chalcopyrite BeSiAs<sub>2</sub> / GGA-PBEsol / computed energy gap 0.90 eV